We ran DFT-LDA on K₂PtTeSe in No. 12 and found that its calculated band gap is 0.7 eV.
We ran DFT-LDA on a (001) slab of iron disilicide in No. 123 (10.2 Å thick film) and found that its calculated band gap is 0.0 eV. Experimentally, bulk FeSi2 (Cmce) has a band gap of 0.87 eV (direct, optical absorption).